gaseous WCp(CO), name: carbonyl(cyclopentadienyl)tungsten
functional: ωB97M-V//ωB97X-D3(BJ)
remark: a ground state's spin is unsure; spin-contaminated; the ion may have a lower form
W 6s character of the added electron's orbital in the geometry-optimised anion: 53 %
W 5d character of the added electron's orbital in the geometry-optimised anion: 20 %
C 2p character of the added electron's orbital in the geometry-optimised anion: 8 %
proportion of the additional electron's orbital in the relaxed negative ion not described by the free atoms' occupied shells: 17 %
RMS orbital radius of the additional electron in the relaxed negative ion: 2.1 Å